First-principles data

1. 15R-ZnS(112̄0), 7.6 Å film: HSE06+D4 ionization energy 6.86 eV; vs lab value: ZnS (phase not stated): ionisation energy 7.5 eV